First-principles data

Task: estimate the HSE06-D3(BJ)//r2SCAN+rVV10 result for the reaction [C4H9O3P]H* + Hf(NMe2)4 → [C4H9O3P]Hf(NMe2)3* + HNMe2 (Hf(NMe2)4 = tetrakis(dimethylamido)hafnium) at a full inhibitor layer of butylphosphonic acid (bound by BuPO3H2 + OH* → PC4H10O3* + H2O; 0.7 per nm²) on methylated amorphous SiO2 (a model of SiOCH), with 2.8 Si-CH3 and 1.4 OH per nm² (1.45 nm² cell) (remark: not checked against measurements; one patch of a glass that a learned potential made; the slab may have a lower form).
Answer: E(adsorbed products) − E(separated reactants) -2.61 eV and overall reaction energy, separated reactants to separated products -1.84 eV